DFT results

According to HSE06-D3(BJ)//r2SCAN+rVV10 with a ωB97M-V cluster correction, the etch step (*O)SiF3 + H2(g) → *OH + SiHF3(g) (H2 breaking the last Si-O back bond; once the site has reacted with 2 HF) on a-SiO₂ with 4.1 surface OH sites per nm² (at the Si atom initially coordinated to three F at 1.56, 1.57 and 1.57 Å and one O at 1.60 Å, breaking the 1.60 Å bond, 1.45 nm² supercell) (remark: r2SCAN+rVV10 missed its lab check on barriers; one patch of a glass that a learned potential made; one site of one small amorphous model; the surface is metastable, as it has a lower form) has an E_act (adsorbed reactants → TS) of 2.52 eV, an E_TS (relative to separated reactants) of 2.43 eV and a transition-state energy relative to the adsorbed products of 1.63 eV. According to ωB97M-V/C-PCM//B3LYP-D4, the aqueous-phase reaction between HF and Ge(SiH₃)₃(OSiH₃) forming GeF(SiH₃)₂(OSiH₃) and SiH₄ (1 M undissociated species in pure water, implicit solvent only) (remark: checked against only a few measurements) has a reaction Gibbs energy Δ_rG at 25 °C of -54.7 kJ/mol. According to scalar-relativistic r2SCAN, an isolated pair of neutral He and Te atoms (lowest electronic state found, positive if the Te end is positive) has a permanent dipole moment (PDM) at R = 0.35 Å of -0.18 D, a permanent dipole moment (PDM) at R = 0.4 Å of -0.24 D, a permanent dipole moment (PDM) at R = 0.45 Å of -0.38 D, a permanent dipole moment (PDM) at R = 0.5 Å of -0.61 D, a permanent dipole moment (PDM) at R = 0.6 Å of -1.18 D and a permanent dipole moment (PDM) at R = 0.7 Å of -1.47 D. At the r2SCAN with HSE06 band edges level, a Ru substitutional on Li (Ru_Li) in ferroelectric TaLiO₃ in R3c (at the chemical-potential limit giving the lowest formation energy, Δμ(Ru) = 0 eV, Δμ(Li) = -2.96 eV (elemental references)) (remark: an unsure finite-size correction; not checked against measurements) shows a formation energy at the VBM for charge state +5 of -10.24 eV and a formation energy at the VBM for charge state +4 of -9.68 eV. At the DFT-r2SCAN level, the Sb–Zn complex (Sb_Si–Zn_Si) in Si-I (charge state -1) (remark: such values missed their lab check; one k-point can split like atoms by about 0.3 eV; the frozen core may make Si's shifts 10 to 20% too large) shows an initial-state Si 2p core-level shift (CLS) in binding energy vs. pristine bulk, mean over 3 atoms 2.9 Å from the defect centre of -0.97 eV, an initial-state Si 2p core-level shift (CLS) in binding energy vs. pristine bulk, mean over 3 atoms 3.2 Å from the defect centre of -0.04 eV, an initial-state Si 2p core-level shift (CLS) in binding energy vs. pristine bulk, mean over 6 atoms 4.0 Å from the defect centre of -0.37 eV and an initial-state Si 2p core-level shift (CLS) in binding energy vs. pristine bulk, mean over 3 atoms 4.7 Å from the defect centre of -0.42 eV. According to optB88-vdW//rev-vdW-DF2, the CH₃C(O)₂CHC(CH)O + O → CH₃C(O)₂CHC(C)O + OH reaction with all species adsorbed on Mo(110) (remark: the same calculation in rev-vdW-DF2 missed its lab check) has an E_a relative to separately adsorbed reactants of 1.45 eV. At the r2SCAN+rVV10 level, the reaction RuO4 → RuO3* + O* at a full inhibitor layer of butanal (bound by butanal → C4H7O* + ½ H2; 5.6 per nm²) on clean TiN (100) facet (1.78 nm² periodic slab model) (remark: not checked against measurements; a higher saddle may lie on the way; from a constrained structure, not a true saddle; its electronic state is in doubt; the inhibitors move aside, over an unknown barrier; the top may be a constrained point on the way into the layer) shows an apparent activation energy relative to the separated reactants of -0.29 eV and a ΔE_TS, inhibited minus uninhibited surface, each at its best site of 6.69 eV. According to LAK on r2SCAN geometries, an O atom (bonded to 2 In and 1 Ga; to 4 In without the defect; 1.97 Å from the defect) at an O vacancy (charge +2; the missing O was bonded to 1 In and 2 Ga; nearest metals Ga at 1.8 Å, In at 2.3 Å, Ga at 2.7 Å, Ga at 2.8 Å and In at 3.2 Å) in amorphous oxide of In and Ga in the atomic ratio 1:1 (remark: such values missed their lab check; a learned potential made the glass; includes a lasting rearrangement of the glass) has a C_Q(¹⁷O) of 3.10 MHz.